ZrRbF₅ (P4/mmm, #123)
functional: HSE06 hybrid DFT
magnetic moment: 0.00 μB/atom

Lu₂NaHF₆ (C2, #5)
functional: HSE06 hybrid DFT
magnetic moment: 0.00 μB/atom

Y2HgF7 (C2/m)
functional: DFT (PBE)
magnetic moment: 0.00 μB/atom

Al₂Fe₂Sr₄O₁₁ (Cmmm, #65)
functional: r2SCAN+U
magnetic moment: 0.00 μB/atom

Cu₂Cs₃Br₅ (P2₁/m, #11)
functional: r2SCAN+rVV10
magnetic moment: 0.00 μB/atom

Fe₃Se₄Br (Pmn2₁, #31)
functional: r2SCAN+rVV10
magnetic moment: 0.00 μB/atom

CsTi2O3F3 (I41)
functional: r2SCAN meta-GGA
magnetic moment: 0.00 μB/atom

LaFeMoO6 (P21/m)
functional: r2SCAN meta-GGA
magnetic moment: 0.00 μB/atom

HfNiBe (P4/nmm)
functional: r2SCAN meta-GGA
magnetic moment: 0.00 μB/atom

Na₂Si₃O₇ (Cmc2₁, #36)
functional: r2SCAN meta-GGA
magnetic moment: 0.00 μB/atom

MgLa₄O₄Te₃ (R-3m, #166)
functional: r2SCAN meta-GGA
magnetic moment: 0.00 μB/atom

Gd₂O₂Te (I4/mmm, #139)
functional: DFT (PBE)
magnetic moment: 0.00 μB/atom

CdTlBr₃ (Pm-3m, #221)
functional: HSEsol
magnetic moment: 0.00 μB/atom

LiMgPdSn-type AlCoFeTi
functional: r2SCAN meta-GGA
magnetic moment: 0.00 μB/atom

UMg₃N₄ (I4/mmm, #139)
functional: DFT (PBE)
magnetic moment: 0.00 μB/atom

LaFe3(BO3)4 (R32)
functional: DFT (PBE)
magnetic moment: 0.00 μB/atom